Formula & Space group & Theory & Calculated E_g [eV] \\
\hline
IrPd2Zn5 & I4/mmm & PBEsol & 0.00 \\